At the HSE06+D3 level, CaHg2Cd2O4(OH)Cl [P63mc] shows a formation energy of -1.2 eV per atom.

According to DFT-r2SCAN, the CuAl2PN4(210) surface [Pnma] has a surface energy of 1.8 J/m².

According to DFT-r2SCAN, the half-Heusler TiNiSn(331) surface (without spin polarization) (remark: may be polar) has a surface energy of 2.1 J/m².

At the DFT-r2SCAN level, PdBi3 [R-3m] (without spin polarization) shows a theoretical band gap of 0.0 eV.

At the r2SCAN+rVV10 level, MoONH [P3m1] shows a theoretical band gap of 1.2 eV.

At the DFT-r2SCAN level, Mn4Co4Rh4SnSb3 [Cmmm] shows a bulk modulus of 175 GPa.

According to DFT (LDA), Ni12Zn3GaN3 [R-3m] has a repulsion by spin fluctuations μₛ of 0.41.

According to DFT-HSE06, LiTlBaMg(PO4)2(SO4) [P-3] has a theoretical band gap of 3.6 eV.